Task: estimate the r2SCAN+rVV10 result for the band of the antisymmetric deformation of CH3 bonded to Si (4 modes per cell) at the reacting site before the step O-H* + O-SiMe2(NMe2)* → (O)2SiMe2* + HNMe2 (earlier: SiMe2(NMe2)2 binds at O-H and loses NMe2 as HNMe2) on amorphous SiO₂ with a surface OH density of 4.1 nm⁻² (cell area 1.5 nm²) (remark: not checked against measurements; one small patch, and a learned potential made the glass).
Answer: absolute IR intensity A per cell (E-field perpendicular to the surface) 8.7 km/mol

Task: estimate the rev-vdW-DF2 result for the band of the bend of GeH bonded to Ge and two Si (the higher in wavenumber of 2 such; one mode per cell) at the reacting site after the step H2O(g) → OH* + H* (at the two atoms of one dimer (bare Ge and bare Ge)) on otherwise H-passivated Si(001)-(2×1) surface (cell area 2.4 nm²) (remark: not checked against measurements; the product may have lower forms).
Answer: absolute IR intensity A per cell (E-field perpendicular to the surface) 0.0 km/mol